DFT results

crystal, system, method, remark, A(¹¹⁵In) principal value (smallest in magnitude) [MHz], intermediate-magnitude principal value of the ¹¹⁵In hyperfine tensor [MHz], largest-magnitude principal component of the indium-115 hyperfine interaction [MHz]
InP, "interstitial H adjacent to a missing In atom, charge -1, spin 1/2, about Cs symmetry, nucleus: In with 4 P at 2.53 to 2.59 Å, 6.41 Å from the atom with the most spin, mean of 2 alike", HSE, the isotropic part lacks core polarization, 28.1, 28.4, 38.4